We ran rev-vdW-DF2 on the band of the bend of OH bonded to Si (mixed with the Si-O stretch of OH bonded to Si; one mode per cell) at the reacting site before the step O-Hf(OMe)3* + H2S → O-Hf(OMe)2(SH)* + MeOH (earlier: Hf(OMe)4 monomer binds at O-H and loses OMe as MeOH) on hydroxylated α-cristobalite SiO2(101) (single silanols, 4.9 OH/nm²) (in-plane cell area of 1.6 nm²) (remark: not checked against measurements) and found that its infrared intensity (per cell, field normal to the surface) is 50 km/mol.